At the PBEsol on HSE06 geometries level, rhodium at an interstitial site in monoclinic HfO2 (charge 0, spin 1/2, about C1 symmetry, nucleus: Rh with 5 O at 2.11 to 2.44 Å and 2 Hf at 2.46 to 2.52 Å, part of the defect and with the most spin) (remark: transition-metal guests' couplings missed their lab check; this charge is never the stable one; the orbital term is left out, and may be large) shows an A_iso(¹⁰³Rh) of 61.4 MHz and an anisotropic ¹⁰³Rh hyperfine constant b (A∥ = a + 2b) of 22.9 MHz.